Computed values

compound  space group  functional  remark  mixing energy relative to In₄Te₂SeS and Ga₄Te₂SeS in the Cm structure [meV/atom]
InGa3Te2SeS  Cm  DFT-LDA  doubtful: it includes the strain energy of another functional's geometry  31.73